1. hydroxyl-terminated hexagonal La$_2$O$_3$(0001) with a surface OH density of 10.0 nm⁻², C atom (in C8H20N2OTa; bonded to N and 3 C) of the adsorbed product of the step O-Ta(NtBu)(NEt2)2* + H2O → O-Ta(NtBu)(NEt2)(OH)* + HNEt2 (earlier: Ta(NtBu)(NEt2)3 binds at O-H and loses NEt2 as HNEt2), 0.83 nm⁻² coverage: HSE06 ΔSCF on r2SCAN+rVV10 geometries (remark: its lab check passed, but had no case like this; one of several forms of this termination; the surface is metastable, as it has a lower form; the product may have lower forms; a little less sure, as it converged slowly) core-level C 1s binding energy (from the vacuum level of the adsorbate-free surface, calibrated to one measured line) 289.57 eV